* In2Al3P4As (space group R3m): DFT-r2SCAN static k value 11
* ScAlN2 (space group C2/m): DFT-r2SCAN static k value 48